Simulation summary

With DFT (r2SCAN), we obtain for an In atom (bonded to 5 O and 1 H; to 6 O without the defect; 1.84 Å from the defect) at an O vacancy holding one H (charge -1; as H on metal; the missing O was bonded to 1 In and 2 Ga; nearest metals Zn at 1.7 Å, In at 1.8 Å, In at 2.3 Å, In at 2.4 Å and Ga at 3.5 Å) in amorphous In-Ga-Zn-O (In:Ga:Zn = 4:1:1) (remark: not checked against measurements; a learned potential made the glass; metals trap two of the electrons, and in HSE06 such forms are almost never as stable as charge +1; without the cell's charged background, about 0.2 eV higher per unit of positive charge; with the core hole its sign may differ) an In 1s binding energy shift without final-state effects, relative to the In average in the defect-free film of 0.14 eV and an initial-state In 1s core-level shift (CLS) from the same atom's binding energy in the pristine structure of -0.04 eV.
Calculations on an In atom (bonded to 6 O; 3.62 Å from the defect) at an O vacancy holding one H (charge +1; as H on metal; the missing O was bonded to 4 In; nearest metals In at 2.1 Å, In at 2.2 Å, In at 2.6 Å, In at 3.0 Å and In at 3.5 Å) in amorphous oxide of In and Zn in the atomic ratio 2:1 with DFT (r2SCAN) (remark: not checked against measurements; a learned potential made the glass; without the cell's charged background, about 0.2 eV higher per unit of positive charge; with the core hole its sign may differ) yield an In 1s binding energy shift without final-state effects, relative to the In average in the defect-free film of 0.14 eV and an initial-state In 1s core-level shift (CLS) from the same atom's binding energy in the pristine structure of 0.10 eV.
Calculations on an In atom (bonded to 6 O; 3.82 Å from the defect) at an O vacancy (charge +2; the missing O was bonded to 1 In, 1 Ga and 1 Zn; nearest metals Zn at 2.4 Å, In at 2.5 Å, Ga at 2.7 Å, Zn at 3.0 Å and In at 3.2 Å) in amorphous InGaZnO4 with a low mass density of 5.53 g cm⁻³ with DFT (r2SCAN) (remark: not checked against measurements; a learned potential made the glass; without the cell's charged background, about 0.2 eV higher per unit of positive charge; with the core hole its sign may differ) yield an In 1s binding energy shift without final-state effects, relative to the In average in the defect-free film of -0.17 eV and an initial-state In 1s core-level shift (CLS) from the same atom's binding energy in the pristine structure of 0.06 eV.
With DFT (r2SCAN), we obtain for an In atom (bonded to 6 O; 2.46 Å from the defect) at an O vacancy (charge +2; the missing O was bonded to 3 In; nearest metals In at 2.2 Å, In at 2.5 Å, Ga at 2.7 Å, Zn at 2.7 Å and Zn at 2.8 Å) in amorphous In-Ga-Zn-O (In:Ga:Zn = 2:1:1) (remark: not checked against measurements; a learned potential made the glass; includes a lasting rearrangement of the glass; without the cell's charged background, about 0.2 eV higher per unit of positive charge; with the core hole its sign may differ) an In 1s binding energy shift without final-state effects, relative to the In average in the defect-free film of 0.78 eV and an initial-state In 1s core-level shift (CLS) from the same atom's binding energy in the pristine structure of 0.62 eV.
Calculations on an In atom (neighbours O at 2.06, 2.10, 2.13 and 2.17 Å; H at 1.85 Å; nearest metal Ga at 3.10 Å; 1.85 Å from the defect) at an O vacancy holding one H (charge +1; as H on metal; the missing O was bonded to 2 In and 1 Zn; nearest metals In at 1.9 Å, In at 2.2 Å, Zn at 3.0 Å, Ga at 3.2 Å and In at 3.7 Å) in amorphous In-Ga-Zn oxide (In:Ga:Zn = 3:1:1) with DFT (r2SCAN) (remark: not checked against measurements; a learned potential made the glass; includes a lasting rearrangement of the glass; without the cell's charged background, about 0.2 eV higher per unit of positive charge; with the core hole its sign may differ) yield an In 1s binding energy shift without final-state effects, relative to the In average in the defect-free film of 0.01 eV and an initial-state In 1s core-level shift (CLS) from the same atom's binding energy in the pristine structure of 0.39 eV.
With DFT (r2SCAN), we obtain for an In atom (bonded to 6 O; 3.84 Å from the defect) at interstitial H (charge +1; as a hydroxyl; nearest metals Zn at 2.4 Å, In at 2.4 Å, In at 2.7 Å, In at 2.8 Å and In at 3.0 Å) in amorphous In-Ga-Zn-O (In:Ga:Zn = 4:2:3) (remark: not checked against measurements; a learned potential made the glass; without the cell's charged background, about 0.2 eV higher per unit of positive charge; with the core hole its sign may differ) an In 1s binding energy shift without final-state effects, relative to the In average in the defect-free film of -0.21 eV and an initial-state In 1s core-level shift (CLS) from the same atom's binding energy in the pristine structure of 0.10 eV.
With DFT (r2SCAN), we obtain for an In atom (bonded to 6 O; 3.59 Å from the defect) at an O vacancy holding one H (charge -1; as H on metal; the missing O was bonded to 1 Ga and 2 Zn; nearest metals In at 1.6 Å, In at 1.8 Å, Zn at 1.9 Å, Zn at 3.5 Å and In at 3.6 Å) in amorphous In-Ga-Zn-O (In:Ga:Zn = 5:1:3) (remark: not checked against measurements; a learned potential made the glass; it may ionize in a larger cell; metals trap two of the electrons, and in HSE06 such forms are almost never as stable as charge +1; without the cell's charged background, about 0.2 eV higher per unit of positive charge; with the core hole its sign may differ) an In 1s binding energy shift without final-state effects, relative to the In average in the defect-free film of 0.05 eV and an initial-state In 1s core-level shift (CLS) from the same atom's binding energy in the pristine structure of -0.02 eV.
With DFT (r2SCAN), we obtain for an In atom (bonded to 6 O; 3.01 Å from the defect) at interstitial H (charge -1; as H on metal; nearest metals In at 1.8 Å, In at 2.0 Å, In at 2.8 Å, In at 3.0 Å and In at 3.4 Å) in amorphous In-Ga-Zn oxide (In:Ga:Zn = 3:1:2) (remark: not checked against measurements; a learned potential made the glass; usually not the lowest form at this charge; includes a lasting rearrangement of the glass; without the cell's charged background, about 0.2 eV higher per unit of positive charge; with the core hole its sign may differ) an In 1s binding energy shift without final-state effects, relative to the In average in the defect-free film of -0.35 eV and an initial-state In 1s core-level shift (CLS) from the same atom's binding energy in the pristine structure of 0.05 eV.
Calculations on an In atom (with a share of the trapped electrons; neighbours O at 2.06, 2.13 and 2.32 Å; nearest metal In at 2.83 Å; 2.84 Å from the defect) at interstitial H (charge -1; as a hydroxyl; nearest metals Ga at 2.4 Å, Zn at 2.4 Å, Ga at 2.6 Å, In at 2.8 Å and Zn at 2.9 Å) in amorphous In-Ga-Zn-O (In:Ga:Zn = 2:2:1) with DFT (r2SCAN) (remark: not checked against measurements; a learned potential made the glass; it may ionize in a larger cell; metals trap two of the electrons, and in HSE06 such forms are almost never as stable as charge +1; without the cell's charged background, about 0.2 eV higher per unit of positive charge; with the core hole its sign may differ) yield an In 1s binding energy shift without final-state effects, relative to the In average in the defect-free film of 0.15 eV and an initial-state In 1s core-level shift (CLS) from the same atom's binding energy in the pristine structure of 0.12 eV.
Calculations on an In atom (with a share of the trapped electrons; neighbours O at 2.12, 2.12, 2.17 and 2.31 Å; nearest metal Ga at 2.56 Å; 1.72 Å from the defect) at an O vacancy (charge 0; the missing O was bonded to 1 In, 2 Ga and 1 Zn; nearest metals Ga at 1.6 Å, In at 1.7 Å, Ga at 2.1 Å, Zn at 2.5 Å and Zn at 3.6 Å) in amorphous In-Ga-Zn-O (In:Ga:Zn = 1:2:1) with DFT (r2SCAN) (remark: not checked against measurements; a learned potential made the glass; with the core hole its sign may differ) yield an In 1s binding energy shift without final-state effects, relative to the In average in the defect-free film of -0.25 eV and an initial-state In 1s core-level shift (CLS) from the same atom's binding energy in the pristine structure of 0.14 eV.
With DFT (r2SCAN), we obtain for an In atom (bonded to 5 O; 2.51 Å from the defect) at an O vacancy holding one H (charge +1; as H on metal; the missing O was bonded to 3 In and 1 Zn; nearest metals In at 2.0 Å, In at 2.3 Å, In at 2.5 Å, Zn at 2.6 Å and Zn at 2.6 Å) in amorphous In-Zn oxide (In:Zn = 1:1) (remark: not checked against measurements; a learned potential made the glass; without the cell's charged background, about 0.2 eV higher per unit of positive charge; with the core hole its sign may differ) an In 1s binding energy shift without final-state effects, relative to the In average in the defect-free film of 0.34 eV and an initial-state In 1s core-level shift (CLS) from the same atom's binding energy in the pristine structure of 0.14 eV.
Calculations on an In atom (bonded to 6 O; 3.63 Å from the defect) at an O vacancy (charge 0; the missing O was bonded to 3 In; nearest metals In at 1.8 Å, In at 2.3 Å, In at 2.3 Å, In at 3.1 Å and In at 3.6 Å) in amorphous In-Ga-Zn-O (In:Ga:Zn = 10:1:1) with DFT (r2SCAN) (remark: not checked against measurements; a learned potential made the glass; it may ionize in a larger cell; with the core hole its sign may differ) yield an In 1s binding energy shift without final-state effects, relative to the In average in the defect-free film of -0.22 eV and an initial-state In 1s core-level shift (CLS) from the same atom's binding energy in the pristine structure of -0.24 eV.
With DFT (r2SCAN), we obtain for an In atom (bonded to 5 O; 3.76 Å from the defect) at an O vacancy (charge 0; the missing O was bonded to 1 In and 3 Zn; nearest metals In at 1.5 Å, Zn at 1.5 Å, Zn at 2.4 Å, Zn at 2.9 Å and In at 3.5 Å) in amorphous In-Ga-Zn oxide (In:Ga:Zn = 5:1:6) (remark: not checked against measurements; a learned potential made the glass; it may ionize in a larger cell; with the core hole its sign may differ) an In 1s binding energy shift without final-state effects, relative to the In average in the defect-free film of 0.41 eV and an initial-state In 1s core-level shift (CLS) from the same atom's binding energy in the pristine structure of 0.07 eV.
With DFT (r2SCAN), we obtain for an In atom (bonded to 5 O; to 6 O without the defect; 3.66 Å from the defect) at interstitial H (charge -1; as H on metal; nearest metals Ga at 1.5 Å, Zn at 1.7 Å, Ga at 2.9 Å, Ga at 3.3 Å and Ga at 3.4 Å) in amorphous In-Ga-Zn oxide (In:Ga:Zn = 1:4:1) (remark: not checked against measurements; a learned potential made the glass; usually not the lowest form at this charge; without the cell's charged background, about 0.2 eV higher per unit of positive charge; with the core hole its sign may differ) an In 1s binding energy shift without final-state effects, relative to the In average in the defect-free film of -0.47 eV and an initial-state In 1s core-level shift (CLS) from the same atom's binding energy in the pristine structure of -0.04 eV.